DFT results

| compound | space group | method | remark | highest zone-center phonon frequency [cm-1] |
|---|---|---|---|---|
| TaAg8 | I4/mmm | EAM (force field) | without LO-TO splitting | 153 |
| ZrCu3S4 | P-43m | GGA-PBEsol | without LO-TO splitting | 409 |
| Y<sub>3</sub>MnAl<sub>3</sub>Pb<sub>2</sub> | P-62m | MACE-MPA-0 (machine-learned potential) | without LO-TO splitting | 285 |
| HfZr<sub>3</sub>Sn<sub>2</sub>As<sub>2</sub> | P3m1 | GGA-PBEsol | without LO-TO splitting | 271 |